Calculated properties

LaNi2Ga (space group No. 166) was studied in r2SCAN+rVV10, where its density of states within about 0.2 eV of the Fermi level equals 0.676 states/eV per atom and its mean Fermi velocity equals 4.111 10⁵ m/s. Within HSE12s, Sr3Ir2Ga4 (space group No. 12) is found to have a density of states within about 0.2 eV of the Fermi level of 0.495 states/eV per atom. Within HLE17, RbAlPH (space group No. 186) is found to have a hole mass (harmonic mean over directions) of 0.546 m_e. Within HSE06, RbO4Br (space group Pnma) is found to have a computed widest gap near the Fermi level of 5.945 eV and a computed gap between filled and empty levels of 5.945 eV. PdNiSb (space group No. 216) was studied in PBEsol+DMFT, where its largest lasting moment of a d shell in the paramagnet equals 0.074 μB, its largest instantaneous moment of a d shell equals 0.967 μB and its mass enhancement of the quasiparticles equals 1.267. The (0001) surface of CsMo3S3 (space group P63/m) (11.0 Å film) was studied in r2SCAN, where its work function equals 4.2 eV. Ti6ZnAs2 (space group P31m) was studied in HSE06, where its density of states within about 0.4 eV of the Fermi level equals 0.520 states/eV per atom. An isolated sheet of PdSnSe4 was studied in PBEsol, where its lattice constant a equals 3.750 Å, its lattice constant b equals 6.444 Å and its height between the outermost atoms equals 3.015 Å. Mg2MnI4Br2 (space group No. 12) was studied in r2SCAN+rVV10, where its net magnetic moment equals 0.6 μB per atom. Within PBEsol, the (001) surface of ScPd4As2 (space group No. 136) (6.0 Å film) is found to have a density of states within about 0.2 eV of the Fermi level of 0.676 states/eV per atom. Within LDA, a neutral Rh-on-La antisite (9-fold site) in La8RhGe5 (space group No. 82) (28-atom cell) is found to have a density of states within about 0.4 eV of the Fermi level of 0.719 states/eV per atom. Within AM05, substitutional Au on the Ag site (site 2 of 2) in Ag3PSe4 (space group No. 31) (1 in 12) is found to have a computed widest gap near the Fermi level of 0.591 eV and a computed gap between filled and empty levels of 0.591 eV.